Simulation summary

r²SCAN run on amorphous In-Ga-Zn-O (In:Ga:Zn = 2:1:3), O atom (bonded to 1 In, 1 Ga and 1 Zn; 1.52 Å from the defect) at interstitial H (charge -1; as a hydroxyl; nearest metals Ga at 2.3 Å, Zn at 2.6 Å, Ga at 2.6 Å, In at 2.8 Å and In at 2.8 Å) (remark: such values missed their lab check; a learned potential made the glass; metals trap two of the electrons, and in HSE06 such forms are almost never as stable as charge +1; includes a lasting rearrangement of the glass) finished: NQCC C_Q for ¹⁷O = 2.71 MHz, electric-field-gradient (EFG) asymmetry η = 0.38
r²SCAN run on amorphous In-Zn oxide (In:Zn = 1:2), O atom (bonded to 4 Zn; 2.81 Å from the defect) at an O vacancy (charge 0; the missing O was bonded to 3 In and 2 Zn; nearest metals Zn at 1.6 Å, In at 1.9 Å, In at 2.4 Å, Zn at 2.4 Å and In at 2.7 Å) (remark: such values missed their lab check; a learned potential made the glass; includes a lasting rearrangement of the glass) finished: NQCC C_Q for ¹⁷O = -3.07 MHz, electric-field-gradient (EFG) asymmetry η = 0.53
LAK on r2SCAN geometries run on amorphous In-Ga oxide (In:Ga = 2:1), O atom (bonded to 3 In; 2.92 Å from the defect) at interstitial H (charge +1; as a hydroxyl; nearest metals Ga at 2.5 Å, In at 2.7 Å, In at 2.8 Å, Ga at 3.1 Å and In at 3.1 Å) (remark: such values missed their lab check; a learned potential made the glass; includes a lasting rearrangement of the glass) finished: NQCC C_Q for ¹⁷O = 4.95 MHz
r²SCAN run on amorphous In-Zn-O with In:Zn = 2:1, O atom (bonded to 4 In at 2.09 to 2.35 Å) (the higher in coupling of 2 such), defect-free, quenched sample 7 (remark: such values missed their lab check; a learned potential made the glass) finished: NQCC C_Q for ¹⁷O = 2.31 MHz, electric-field-gradient (EFG) asymmetry η = 0.84
r²SCAN run on amorphous In-Ga-Zn-O (In:Ga:Zn = 2:3:1), O atom (neighbours Ga at 1.83 Å (which has 4 O), Zn at 1.89 Å (5 O), In at 2.16 Å (5 O); 2.97 Å from the defect) at an O vacancy (charge 0; the missing O was bonded to 2 In and 1 Ga; nearest metals Ga at 1.5 Å, In at 2.4 Å, In at 2.5 Å, Zn at 2.9 Å and Ga at 2.9 Å) (remark: such values missed their lab check; a learned potential made the glass; the sign means little, as η is near 1) finished: NQCC C_Q for ¹⁷O = 4.40 MHz, electric-field-gradient (EFG) asymmetry η = 0.97
r²SCAN run on amorphous In-Ga-Zn-O (In:Ga:Zn = 2:1:1), O atom (bonded to 3 In; 2.98 Å from the defect) at an O vacancy with one H 2.6 Å away (charge -1; as H on metal; the missing O was bonded to 3 In; the metals nearest to the vacant site are In at 1.7 Å, In at 1.8 Å, In at 2.3 Å, In at 3.1 Å and Ga at 3.4 Å) (remark: such values missed their lab check; a learned potential made the glass; it may ionize in a larger cell; metals trap two of the electrons, and in HSE06 such forms are almost never as stable as charge +1) finished: NQCC C_Q for ¹⁷O = 4.54 MHz, electric-field-gradient (EFG) asymmetry η = 0.30
HSE06 on r2SCAN geometries run on amorphous Ga-Zn-O with Ga:Zn = 1:5, O atom (bonded to 1 Ga and 3 Zn; 2.77 Å from the defect) at an O vacancy (charge 0; the missing O was bonded to 2 Ga and 1 Zn; nearest metals Ga at 1.5 Å, Ga at 1.5 Å, Zn at 2.1 Å, Zn at 3.0 Å and Zn at 3.4 Å) (remark: such values missed their lab check; a learned potential made the glass) finished: NQCC C_Q for ¹⁷O = 4.77 MHz
LAK on r2SCAN geometries run on amorphous In-Ga-Zn-O (In:Ga:Zn = 1:4:1), O atom (bonded to 3 Ga; 2.74 Å from the defect) at interstitial H (charge -1; as a hydroxyl; nearest metals Ga at 2.5 Å, Ga at 2.6 Å, In at 2.8 Å, Ga at 2.8 Å and Ga at 3.6 Å) (remark: such values missed their lab check; a learned potential made the glass; metals trap two of the electrons, and in HSE06 such forms are almost never as stable as charge +1) finished: NQCC C_Q for ¹⁷O = 4.82 MHz
r²SCAN run on amorphous In-Ga-O with In:Ga = 1:2, O atom (bonded to 2 In and 1 Ga; 2.82 Å from the defect) at an O vacancy (charge 0; the missing O was bonded to 1 In and 3 Ga; nearest metals Ga at 1.6 Å, Ga at 1.7 Å, Ga at 2.3 Å, In at 2.7 Å and Ga at 3.2 Å) (remark: such values missed their lab check; a learned potential made the glass) finished: NQCC C_Q for ¹⁷O = 5.10 MHz, electric-field-gradient (EFG) asymmetry η = 0.11
LAK on r2SCAN geometries run on amorphous In-Zn oxide (In:Zn = 1:1), O atom (bonded to 3 In and 1 Zn; 3.58 Å from the defect) at an O vacancy with one H 2.3 Å away (charge -1; as H on metal; the missing O was bonded to 1 In and 3 Zn; the metals nearest to the vacant site are In at 1.5 Å, Zn at 1.7 Å, Zn at 1.9 Å, Zn at 2.4 Å and Zn at 3.4 Å) (remark: such values missed their lab check; a learned potential made the glass; it may ionize in a larger cell; metals trap two of the electrons, and in HSE06 such forms are almost never as stable as charge +1) finished: NQCC C_Q for ¹⁷O = 2.37 MHz
r²SCAN run on amorphous In-Ga oxide (In:Ga = 1:5), O atom (of a hydroxyl; neighbours Ga at 1.86 Å (which has 4 O), In at 2.11 Å (6 O); H at 1.001 Å; 1.0 Å from the defect) at interstitial H (charge -1; as a hydroxyl; nearest metals Ga at 2.2 Å, Ga at 2.3 Å, In at 2.7 Å, Ga at 3.3 Å and Ga at 3.6 Å) (remark: such values missed their lab check; a learned potential made the glass; the structure isn't a minimum in HSE06; it may ionize in a larger cell; metals trap two of the electrons, and in HSE06 such forms are almost never as stable as charge +1; the sign means little, as η is near 1) finished: NQCC C_Q for ¹⁷O = 5.40 MHz, electric-field-gradient (EFG) asymmetry η = 0.97
LAK on r2SCAN geometries run on amorphous In-Ga-Zn-O (In:Ga:Zn = 1:3:6), O atom (bonded to 1 Ga and 2 Zn; 3.93 Å from the defect) at interstitial H (charge -1; as a hydroxyl; nearest metals Zn at 2.4 Å, Ga at 2.4 Å, Ga at 2.6 Å, Ga at 2.8 Å and Zn at 3.1 Å) (remark: such values missed their lab check; a learned potential made the glass; metals trap two of the electrons, and in HSE06 such forms are almost never as stable as charge +1) finished: NQCC C_Q for ¹⁷O = 4.63 MHz
LAK on r2SCAN geometries run on amorphous Ga-Zn-O with Ga:Zn = 2:1, O atom (bonded to 1 Ga and 3 Zn; 3.44 Å from the defect) at an O vacancy holding two H (charge +2; as one H on metal and a hydroxyl; the missing O was bonded to 2 Ga and 1 Zn; nearest metals Zn at 1.7 Å, Ga at 1.8 Å, Ga at 3.1 Å, Ga at 3.3 Å and Ga at 3.3 Å) (remark: such values missed their lab check; a learned potential made the glass; includes a lasting rearrangement of the glass; the sign means little, as η is near 1) finished: NQCC C_Q for ¹⁷O = 1.59 MHz
LAK on r2SCAN geometries run on a-In2O3, O atom (bonded to 4 In; 3.12 Å from the defect) at interstitial H (charge +1; as a hydroxyl; nearest metals In at 2.5 Å, In at 2.6 Å, In at 2.7 Å, In at 2.8 Å and In at 3.0 Å) (remark: such values missed their lab check; a learned potential made the glass) finished: NQCC C_Q for ¹⁷O = 1.66 MHz
HSE06 on r2SCAN geometries run on InGaZnO4 (amorphous, low density, 4.75 g/cm³), O atom (bonded to 2 In, 1 Ga and 1 Zn; 2.93 Å from the defect) at an O vacancy with one H 3.0 Å away (charge -1; as H on metal; the missing O was bonded to 2 In and 1 Zn; the metals nearest to the vacant site are In at 1.4 Å, In at 2.4 Å, Zn at 2.6 Å, Ga at 3.1 Å and In at 3.7 Å) (remark: such values missed their lab check; a learned potential made the glass; metals trap two of the electrons, and in HSE06 such forms are almost never as stable as charge +1) finished: NQCC C_Q for ¹⁷O = 3.44 MHz
r²SCAN run on amorphous Ga-Zn-O with Ga:Zn = 5:1, O atom (bonded to 3 Ga; 2.65 Å from the defect) at interstitial H (charge -1; as H on metal; nearest metals Ga at 1.6 Å, Ga at 2.3 Å, Ga at 2.6 Å, Ga at 3.0 Å and Ga at 3.2 Å) (remark: such values missed their lab check; a learned potential made the glass; usually not the lowest form at this charge) finished: NQCC C_Q for ¹⁷O = 5.82 MHz, electric-field-gradient (EFG) asymmetry η = 0.49